Simulation summary

Pd2CaSi2 (space group I4/mmm) (lattice parameters set to YPd2Si2 values) was studied in PBE, where its mean nearest-neighbor separation equals 2.564 Å and its average distance from the Ca site to its 16 nearest neighbors equals 3.206 Å.
Within PBEsol, Bi4PO4I (space group C2/m) (+1.5% biaxial (001) strain at constant perpendicular cell length) is found to have a mean nearest-neighbor separation of 2.432 Å, a minimum distance from O to its nearest neighbors of 2.213 Å and a longest O bond length in the first coordination shell of 2.442 Å.
Within PBEsol, AlGa2N3 (space group Immm) (under uniaxial strain of -3% in the [100] direction, other dimensions fixed) is found to have a mean nearest-neighbor separation of 2.036 Å, a minimum distance from N to its nearest neighbors of 2.017 Å and a longest N bond length in the first coordination shell of 2.088 Å.
Zn2SSe (space group P3m1) (+2.4% biaxial (0001) strain at constant perpendicular cell length) was studied in PBEsol, where its mean nearest-neighbor separation equals 2.389 Å, its minimum distance from Zn to its nearest neighbors equals 2.340 Å and its longest Zn bond length in the first coordination shell equals 2.474 Å.
RuAsP (space group Pmn21) (-2.25% uniaxial strain along [001], other dimensions held) was studied in PBE, where its mean nearest-neighbor separation equals 2.330 Å, its minimum distance from Ru to its nearest neighbors equals 2.311 Å and its longest Ru bond length in the first coordination shell equals 2.504 Å.
Within PBEsol, NbTiSi2 (space group Cmmm) (+2.4% biaxial (001) strain at constant perpendicular cell length) is found to have a mean nearest-neighbor separation of 2.592 Å, a minimum distance from Si to its nearest neighbors of 2.575 Å and a longest Si bond length in the first coordination shell of 2.995 Å.
MoTi3Se4Te4 (space group P3m1) (lattice parameters set to W3MoSe4Te4 values) was studied in rev-vdW-DF2, where its mean nearest-neighbor separation equals 2.631 Å and its average distance from the Ti site to its 6 nearest neighbors equals 2.656 Å.
Within r²SCAN, wurtzite GaP (space group P63mc) (on the lattice of AlP) is found to have a mean nearest-neighbor separation of 2.368 Å and an average distance from the Ga site to its 4 nearest neighbors of 2.370 Å.
Within PBEsol, VSiC2 (space group P63mc) (on the lattice of TaSiC2) is found to have a mean nearest-neighbor separation of 1.966 Å and an average distance from the V site to its 4 nearest neighbors of 2.020 Å.
NbTaC2 (space group R-3m) (-1.5% biaxial (0001) strain at constant perpendicular cell length) was studied in LDA, where its mean nearest-neighbor separation equals 2.188 Å, its minimum distance from Ta to its nearest neighbors equals 2.184 Å and its longest Ta bond length in the first coordination shell equals 2.184 Å.
TaAuLiCl6 (space group R3) (under uniaxial strain of -3% in the [1-100] direction, other dimensions fixed) was studied in rev-vdW-DF2, where its mean nearest-neighbor separation equals 2.416 Å, its minimum distance from Au to its nearest neighbors equals 2.456 Å and its longest Au bond length in the first coordination shell equals 2.506 Å.
infinite-layer CuCaO2 (lattice parameters set to CaFeO2 values) was studied in PBEsol, where its mean nearest-neighbor separation equals 2.036 Å.